Computed values

monoclinic Fe7MnCa3Sr5O24 (Cm, #8) by HSE => theoretical band-gap energy 0.00 eV